Task: estimate the DFT-PBEsol result for the (010) surface plane of TiSiO4 (space group Cmmm) (6.3 Å thick film).
Answer: ionization energy 7.78 eV

Task: estimate the HSE12 result for the (010) surface plane of LuH2O2Cl (space group P2_1/m) (3.5 Å thick film).
Answer: ionization energy 7.84 eV

Task: estimate the DFT-HSE06 result for the (001) surface plane of SrSeO4 (space group I4_1/a) (6.1 Å thick film).
Answer: ionization energy 8.42 eV

Task: estimate the HISS result for the (100) surface plane of WZn2MgN4 (space group I-42m) (9.4 Å thick film).
Answer: ionization energy 6.85 eV